EV93 run on BaCa₂Bi₂ (space group P3̄m1) finished: reciprocal of the direction-averaged inverse hole effective mass = 0.410 m_e
DFT-PBEsol run on ordered Ga₀.₂Al₀.₈N (space group I4/m) (remark: without LO-TO splitting) finished: ω_max(Γ) = 686 cm-1
GFN1-xTB (tight binding) run on Ge₅Si (space group I4̄m2), (001) plane strained biaxially by +0.8% finished: E_strained − E_unstrained = 1.020 meV atom⁻¹, average of the two in-plane principal stresses (tension taken as positive) = 0.854 GPa
DFT-PBEsol run on Sc6Al2CN (space group Fm-3m) finished: calculated bandgap energy = 0.00 eV
HSE03 run on Hf₄N (space group Pm3̄m) (remark: without LO-TO splitting) finished: ω_max(Γ) = 480 cm-1
DFT-PBEsol run on LiAg (space group R-3m) finished: electronic DOS in a window of about ±0.2 eV centered on the Fermi energy = 0.328 states/eV per atom, avg. Fermi velocity vF = 10.06 10⁵ m/s, direction-averaged Drude plasma frequency = 7.775 eV, ħω_p,ab = 8.274 eV, Drude plasma energy ħω_p along the c axis = 6.667 eV, direction-averaged ρλ = 8.840 10⁻¹⁶ Ω m²
Stillinger-Weber (force field) run on Cd₄Zn₃Te₇ (space group R3m) finished: compression modulus = 48 GPa
DFT-PBEsol run on NbPt₅ (space group P2/m) finished: electronic DOS in a window of about ±0.4 eV centered on the Fermi energy = 0.782 states/eV per atom
r²SCAN+D4 run on In₂AlGaAs₂Sb₂ (space group Pm), (001) plane strained biaxially by +1.5% (remark: doubtful: the gap is so narrow that the bands may be crossed or inverted) finished: calculated minimum direct energy gap = 0.144 eV
DFT-PBEsol run on ScMnCuPt (space group F-43m) finished: elastic constant C12 = 132.0 GPa, elastic constant C44 = 64.42 GPa, largest atomic spin magnetic moment = 3.851 μ_B, Voigt-Reuss-Hill Poisson ratio ν_VRH = 0.400
DFT-PBEsol run on LiCuInAlTe₂S₂ (space group P1) finished: ΔHf = -0.64 eV/atom
MACE-MPA-0 (machine-learned potential) run on Y₂CuZnAs₂O₂ (space group P4̄m2), (110) plane strained biaxially by +0.8% finished: softest optical mode frequency at q = 0 (negative if unstable) = 51.87 cm-1
hybrid DFT (HSE06) run on WTa (space group Fd3̄m) finished: electronic DOS in a window of about ±0.2 eV centered on the Fermi energy = 0.643 states/eV per atom
BEEF-vdW run on TaCu₂ (space group I4/mmm) (remark: without LO-TO splitting) finished: ω_max(Γ) = 212 cm-1
hybrid DFT (HSE06) run on L12 AuPd₃ finished: softest optical mode frequency at q = 0 (negative if unstable) = 121.8 cm-1
hybrid DFT (HSE06) run on ordered In₀.₅Ga₀.₅As (space group Cm) finished: calculated bandgap energy = 0.66 eV; vs lab value: In0.5Ga0.5As (alloy): band gap 0.8 eV (polycrystal, 100 K, direct, n = 5e16 to 2.5e18 cm-3, photoconductivity)